DFT results

crystal & case & method & remark & log10(rate on oxidised Mo / rate on HfO2) at 150 °C & log10(rate on oxidised Mo / rate on HfO2) at 250 °C & log10(rate on oxidised Mo / rate on HfO2) at 350 °C \\
\hline
OH-terminated amorphous MoO3 (4.1 groups/nm², a model for natively oxidized Mo) relative to OH-terminated amorphous HfO2 (6.7 groups/nm²) & initial uptake of tetrakis(tert-butoxo)hafnium with no inhibitor, 10 Pa precursor partial pressure & transition-state theory on r²SCAN+rVV10 (no better than guessing on published processes) & this method missed its lab check on sticking probabilities; first steps on ideal surfaces, not a film's selectivity; one patch of a glass that a learned potential made; this approach missed its lab check on selectivity; uptake on oxidised Mo may be too high & 0.0 & 0.0 & 0.0 \\